compound & symmetry & system & functional & calculated widest gap near the Fermi level [eV] & calculated gap between filled and empty levels [eV] \\
\hline
orthorhombic K₂SiAs₂ & Ibam & neutral neon interstitial (Neᵢ), periodic cell with 30 atoms & DD-RSH-CAM & 2.147 & 2.147 \\
spinel nickel orthogermanate & - & rhodium atom occupying a nickel lattice site (RhNi), 1 in every 8 substituted & DFT-r2SCAN & 0.645 & 0.254 \\
Cd4S3Se & R3m & Hg substituting for Cd (site 1 of 8), 1 in 24 & DFT-PBEsol & 0.569 & 0.569 \\
tetragonal HgAt₂ & P4₂/nmc & lithium atom occupying a mercury lattice site (LiHg), 1 in every 8 substituted & optB88-vdW & 0.581 & 0.000 \\